First-principles data

PBEsol on rescaled r2SCAN geometries gives cleavage through a sheet of In on Cu sites in the (100) plane of Cu (Fm-3m) (3.92 In per nm² or 1 per 4 primitive cells of the plane, neutral cell, cut between atomic planes 1.79 Å apart) (remark: not checked against measurements) a relaxed work of separation (both faces together) of 2.88 J/m². r2SCAN gives an Ir atom occupying a Ni lattice site in Ni2Al3 intermetallic (#164) (element-rich limits at μi = μi(pure element) or where a vacancy formation energy reaches zero, other compounds neglected) (remark: not checked against measurements) a solution energy (Ni-rich, Ir from bulk Ir) of -0.55 eV and a solution energy (Al-rich, Ir from bulk Ir) of -2.15 eV. LAK on r2SCAN geometries gives a Ga atom (bonded to 4 O; 3.32 Å from the defect) at an O vacancy holding one H (charge -1; as H on metal; the missing O was bonded to 1 In and 2 Ga; nearest metals Ga at 1.8 Å, In at 2.1 Å, Ga at 2.1 Å, Ga at 3.4 Å and Ga at 3.6 Å) in amorphous In-Ga oxide (In:Ga = 1:5) (remark: such values missed their lab check; a learned potential made the glass; metals trap two of the electrons, and in HSE06 such forms are almost never as stable as charge +1) a quadrupole coupling C_Q of ⁷¹Ga of -17.1 MHz. rev-vdW-DF2 with HSE06 band edges gives Ce on B's site in Al7BN8 (Cm) (an ordered alloy, with the pure elements as reservoirs) (remark: not converged with the cell's size; not checked against measurements) a formation energy with Fermi level in mid gap of -0.15 eV and a most stable charge with Fermi level in mid gap of 1 e. ωB97X-D3(BJ) gives the reactant complex of the gas-phase protolysis TaI5 + CH3CH2OH → Ta(CH3CH2O)I4 + HI (singlet) a H-I distance (bond that the reaction forms) of 2.85 Å and a H-I Mayer bond order (bond that the reaction forms) of 0.00. r2SCAN with a full core hole gives an O atom (neighbours Zn at 1.86 Å (which has 3 O), Ga at 1.87 Å (4 O), Zn at 1.92 Å (4 O)) in amorphous Ga-Zn mixed oxide with a molar Ga-to-Zn ratio of 1:1 (non-defective cell, melt-quench realization 5, spectrum broadened by 1 eV, photon energies calibrated using the experimental ZnO peak) (remark: not checked against measurements; a learned potential made the glass) a peak cross-section of the O K-edge absorption (1st of 4 peaks) of 0.99 Mb, a peak cross-section of the O K-edge absorption (2nd of 4 peaks) of 0.74 Mb, a peak cross-section of the O K-edge absorption (3rd of 4 peaks) of 0.55 Mb and a peak cross-section of the O K-edge absorption (4th of 4 peaks) of 0.49 Mb. HSE06 predicts that a Mo atom occupying a Sn lattice site in rutile stannic oxide (#136) (charge +1, spin 1/2, about D2h symmetry, nucleus: O with 3 Sn at 2.06 Å, 3.61 Å from the atom with the most spin, mean of 4 alike) has a principal ¹⁷O hyperfine value (smallest in size) of -0.46 MHz, a principal ¹⁷O hyperfine value (middle in size) of -1.03 MHz, a principal ¹⁷O hyperfine value (largest in size) of -1.20 MHz and a core-polarization part of the isotropic ¹⁷O hyperfine coupling of 0.01 MHz. r2SCAN+rVV10//rev-vdW-DF2 gives CH3OH* dissociation to CH2OH* and H* on Ru(0001) with 1.9 preadsorbed methylcyclopentadienyl groups per nm² (cell cross-section 1.59 nm^2) (remark: the same calculation in rev-vdW-DF2 missed its lab check on clean surfaces' barriers) an activation barrier from the adsorbed reactant of 0.62 eV and a reverse activation barrier from the separately adsorbed products of 1.08 eV.